DFT results

Q: What does r2SCAN+rVV10 give for barium and tungsten co-doped Hf0.5Zr0.5O2, antipolar orthorhombic phase (Pbca), at 6.25% and 6.25% of cation sites, respectively (σ = 0, single SQS configuration, Hf14Zr14Ba2W2O64)?
A: The mean Bader net atomic charge on barium is 1.54 e, the mean Bader net atomic charge on hafnium is 2.72 e, the mean Bader net atomic charge on zirconium is 2.68 e, the mean Bader net atomic charge on tungsten is 3.13 e and the mean Bader net atomic charge on oxygen is -1.33 e.